Calculated properties

## potassium osmium fluoride KOsF6 (R-3)
vdW-DF-cx results
computed band-gap energy: 1.11 eV